According to DFT-PBEsol, the Rh_Si defect in β-trisilicon tetranitride (q = +1) (remark: its small supercell probably lowers the symmetry) has a distance between Rh and its nearest N neighbour of 1.81 Å, a k_stretch(Rh–N) for the nearest N of 24.5 eV/Å², a 2nd to 3rd shortest Rh–N interatomic distance of 1.91 Å, a Rh–N stretching force constant for the 2nd to 3rd nearest N atoms of 15.4 eV/Å², an interatomic distance r(Rh–N) to the 4th closest N atom of 1.95 Å and a k_stretch(Rh–N) for the 4th nearest N of 11.6 eV/Å².